Calculated properties

Crystal & Theory & Remark & Log10 of an upper bound on the high-pressure rate constant in s⁻¹ (200 °C) & Log10 of an upper bound on the high-pressure rate constant in s⁻¹ (300 °C) & Log10 of an upper bound on the high-pressure rate constant in s⁻¹ (400 °C) \\
\hline
gas-phase reaction PF4 → PF3 + F & a collision-limit estimate on ωB97M-V//PBE0-D3(BJ) & not checked against measurements & -8.1 & -3.8 & -0.8 \\
gas-phase reaction Sb(nPr)Cl2 → SbCl2 + nPr & a collision-limit estimate on ωB97M-V//PBE0-D3(BJ) & not checked against measurements & -6.3 & -1.8 & 1.4 \\
gas-phase reaction PbI3 → PbI2 + I & a collision-limit estimate on ωB97M-V//PBE0-D3(BJ) & not checked against measurements & 11.0 & 11.9 & 12.6 \\
gas-phase reaction GaMe2Ph → GaMe2 + Ph & a collision-limit estimate on PBE0-D3(BJ) & not checked against measurements & -19.6 & -12.8 & -8.1 \\